hydroxylated monoclinic HfO2(-111) surface bearing 2.3 terminal OH/nm² and 2.3 bridging OH/nm², after 0.8 OH/nm² were substituted by Cl, reaction OH(surface) + HCl(g) → Cl(surface) + H2O(g), simulation cell with a 1.31 nm² cross-section parallel to the surface / rev-vdW-DF2//r2SCAN+rVV10 (remark: not checked against measurements) / mean reaction energy (from zero up to this coverage) -0.44 eV
Si(100)-(2×1):H (one H on each dimer atom) with 0.8 H per nm² replaced by F, reaction H(surface) + 1/2 F2(g) → F(surface) + 1/2 H2(g), simulation cell with a 1.18 nm² cross-section parallel to the surface / RPBE//r2SCAN+rVV10 (remark: r2SCAN+rVV10 missed its lab check on metals) / mean reaction energy (from zero up to this coverage) -3.55 eV
F-covered Al(111) at a coverage of 4.8 F atoms/nm², starting from the clean surface, reaction F(g) → F(surface), simulation cell with a 0.83 nm² cross-section parallel to the surface / rev-vdW-DF2//r2SCAN+rVV10 (remark: r2SCAN+rVV10 missed its lab check; a rebuilt layer, which a real surface needn't reach) / mean reaction energy (from zero up to this coverage) -5.55 eV
initially bare rutile TiO2(110), after adsorbing 1.7 HBr per nm², reaction HBr(g) → HBr(surface, split or whole), 1.15 nm² cell / rev-vdW-DF2//r2SCAN+rVV10 (remark: not checked against measurements; sensitive to the slab's thickness) / mean reaction energy (from zero up to this coverage) -1.33 eV / mean reaction energy (from 0.9 per nm² up to this coverage) -1.29 eV